Computed values

[r²SCAN] hexagonal Mg2Ni12Si7 [P-6, hexagonal]: interband part of Im ε(ω) at a photon energy of 0.5 eV = 88, interband part of Im ε(ω) at a photon energy of 0.75 eV = 62, interband part of Im ε(ω) at a photon energy of 1 eV = 39, interband part of Im ε(ω) at a photon energy of 1.25 eV = 34, interband part of Im ε(ω) at a photon energy of 1.5 eV = 26, interband part of Im ε(ω) at a photon energy of 2 eV = 18
[r²SCAN] orthorhombic Y2NbRu2 [Immm, orthorhombic]: interband part of Im ε(ω) at a photon energy of 3 eV = 18, interband part of Im ε(ω) at a photon energy of 5 eV = 7.8
[r²SCAN] cubic Ba2SrRuO6 [Fm-3m, cubic]: interband part of Im ε(ω) at a photon energy of 0.5 eV = 1.1, interband part of Im ε(ω) at a photon energy of 0.75 eV = 0.13, interband part of Im ε(ω) at a photon energy of 1 eV = 0.17, interband part of Im ε(ω) at a photon energy of 1.25 eV = 0.51, interband part of Im ε(ω) at a photon energy of 1.5 eV = 0.94, interband part of Im ε(ω) at a photon energy of 2 eV = 3.0
[r²SCAN] orthorhombic HfP2 [Pnma, orthorhombic]: interband part of Im ε(ω) at a photon energy of 0.5 eV = 22, interband part of Im ε(ω) at a photon energy of 0.75 eV = 26, interband part of Im ε(ω) at a photon energy of 1 eV = 30, interband part of Im ε(ω) at a photon energy of 1.25 eV = 22, interband part of Im ε(ω) at a photon energy of 1.5 eV = 17, interband part of Im ε(ω) at a photon energy of 2 eV = 16
[r²SCAN] triclinic ZnInSn [P-1, triclinic]: interband part of Im ε(ω) at a photon energy of 0.5 eV = 137, interband part of Im ε(ω) at a photon energy of 0.75 eV = 106, interband part of Im ε(ω) at a photon energy of 1 eV = 72, interband part of Im ε(ω) at a photon energy of 1.25 eV = 54, interband part of Im ε(ω) at a photon energy of 1.5 eV = 43, interband part of Im ε(ω) at a photon energy of 2 eV = 23
[r2SCAN+rVV10] tetragonal HfPSe [P4/nmm, tetragonal]: interband part of Im ε(ω) at a photon energy of 3 eV = 9.5, interband part of Im ε(ω) at a photon energy of 5 eV = 10
[r²SCAN] tetragonal BaAg6Ge2 [P4/mmm, tetragonal]: interband part of Im ε(ω) at a photon energy of 0.5 eV = 41, interband part of Im ε(ω) at a photon energy of 0.75 eV = 47, interband part of Im ε(ω) at a photon energy of 1 eV = 26, interband part of Im ε(ω) at a photon energy of 1.25 eV = 25, interband part of Im ε(ω) at a photon energy of 1.5 eV = 18, interband part of Im ε(ω) at a photon energy of 2 eV = 17
[r²SCAN] Ru2SnSi [P4/mmm]: interband part of Im ε(ω) at a photon energy of 3 eV = 14, interband part of Im ε(ω) at a photon energy of 5 eV = 8.6
[r²SCAN] YbRh2Ge2 [I4/mmm]: interband part of Im ε(ω) at a photon energy of 3 eV = 10, interband part of Im ε(ω) at a photon energy of 5 eV = 6.0
[r²SCAN] cubic ScCoCuIn [F-43m, cubic]: interband part of Im ε(ω) at a photon energy of 3 eV = 9.7, interband part of Im ε(ω) at a photon energy of 5 eV = 11
[r²SCAN] hexagonal AgAu6Zn2 [P-62m, hexagonal]: interband part of Im ε(ω) at a photon energy of 3 eV = 7.2, interband part of Im ε(ω) at a photon energy of 5 eV = 4.2
[r²SCAN] tetragonal Sr2Ag3In4Ga [P-4m2, tetragonal]: interband part of Im ε(ω) at a photon energy of 3 eV = 10, interband part of Im ε(ω) at a photon energy of 5 eV = 3.7
[r²SCAN] tetragonal AgGa2 [P4/mmm, tetragonal]: interband part of Im ε(ω) at a photon energy of 3 eV = 12, interband part of Im ε(ω) at a photon energy of 5 eV = 5.0
[r²SCAN] Ca2Au4Zn3In [P-4m2]: interband part of Im ε(ω) at a photon energy of 3 eV = 4.2, interband part of Im ε(ω) at a photon energy of 5 eV = 5.4
[r²SCAN] orthorhombic CaAu7Ga2Sn2 [Cmmm, orthorhombic]: interband part of Im ε(ω) at a photon energy of 3 eV = 8.9, interband part of Im ε(ω) at a photon energy of 5 eV = 4.6
[r²SCAN] tetragonal Ta2IrAu [P4/mmm, tetragonal]: interband part of Im ε(ω) at a photon energy of 3 eV = 15, interband part of Im ε(ω) at a photon energy of 5 eV = 12